Computed values

[PET-OMat-S (machine-learned potential)] Al₂SSe₂ (space group I4₁md): elastic tensor component C44 = 19.02 GPa, isotropic Poisson ratio (VRH) = 0.216, longitudinal acoustic velocity (polycrystalline average) = 4.276 km s⁻¹, polycrystalline shear wave velocity = 2.572 km s⁻¹, elastic Debye temperature θD = 278.5 K
[BEEF-vdW] IrNb₂Pt₅ (space group I4/mmm), under uniaxial strain of -3% in the [100] direction: volume per atom = 15.8 Å3/atom
[BEEF-vdW] Br₂CoF₂K₂ (space group C2/m): net spin moment = 0.43 μB/atom
[BLYP+D3(BJ)] CdSiN2 (space group I-42d), at 2 GPa: volume per atom = 11.9 Å3/atom
[r²SCAN] cubic antiperovskite Mg₃NSb, biaxially strained by -0.8% in the (001) plane: volume per atom = 16.2 Å3/atom
[r²SCAN+rVV10] CoPdZr₄ (space group P4/mmm): electronic DOS in a window of about ±0.2 eV centered on the Fermi energy = 0.818 states/eV per atom, spin polarization around the Fermi energy = 4.31 %, maximum atom-resolved spin moment = 1.507 μ_B
[PBEsol] gamma-CuI (space group F-43m): extraordinary minus ordinary refractive index = 0.000
[r²SCAN-L] AuCuPt₂ (space group P4/mmm): theoretical band gap = 0.00 eV
[HSE06] AgCuHf₄ (space group P4/mmm): volume per atom = 19.9 Å3/atom
[PBEsol+D3(BJ)] Al₂Cs₂P₂S (space group C2/m), biaxially strained by +2% in the (001) plane: E_strain = 5.248 meV per atom, mean in-plane stress σ∥ (positive = tensile) = 1.591 GPa
[PET-OMAD-S (machine-learned potential)] RbLiMgSe2 (space group I-4m2): lowest zone-centre optic mode frequency (negative when imaginary) = 54.92 cm^-1
[MACE-MPA-0+D3(BJ) (machine-learned potential)] Sb₃ScSe₄Te₂ (space group Cm) (remark: without LO-TO splitting): highest Γ-point phonon frequency = 219 cm^-1
[PBEsol] AgCuSe₄SiZn (space group I4̄): bulk modulus B0 = 67 GPa
[PBEsol] BiCdGeP (space group I2₁2₁2₁): theoretical band gap = 0.00 eV
[PBEsol+D3(BJ)] Hg₃MgS₂Te₂ (space group R3m): theoretical band gap = 0.00 eV
[r²SCAN+rVV10] BaNiSn3 (space group I4mm): formation energy per atom = -0.53 eV/atom